## orthorhombic ordered Hf0.25Zr0.75GeSi (C222)
DFT-PBE results
remark: doubtful: it includes the strain energy of another functional's geometry
enthalpy of mixing ΔH_mix from the F222 end members ZrGeSi and HfGeSi: -0.594 meV atom⁻¹